Simulation summary

optB88-vdW//rev-vdW-DF2 predicts that the *Al(N(CH3)2)3 + *ScCl3 → *Al(N(CH3)2)3Cl + *ScCl2 step over the Al–Sc-terminated Al3Sc (111) facet (remark: the same calculation in rev-vdW-DF2 missed its lab check) has a barrier height from the separately adsorbed reactants of 1.26 eV.

RPBE//rev-vdW-DF2 predicts that the reaction SiI* + H* → HI* + Si* on Si-terminated TaSi2(10-12) (remark: the saddle is mainly another motion than the bond's breaking) has a barrier height from the separately adsorbed reactants of 1.73 eV.